Computed values

1. gallium nitride, complex formed by a substitutional Cd impurity at the Ga site and interstitial F (Cd$_\text{Ga}$–F$_\text{i}$), charge -1, spin 1/2, about C1 symmetry, nucleus: Ga with 4 N at 1.94 to 1.96 Å, 1.96 Å from the atom with the most spin: HSE (remark: the isotropic part lacks core polarization) ⁶⁹Ga principal hyperfine coupling constant (smallest in magnitude) -85.8 MHz, gallium-69 hyperfine parameter along the principal axis of second-strongest coupling -86.8 MHz, ⁶⁹Ga principal hyperfine coupling constant (largest in magnitude) -92.0 MHz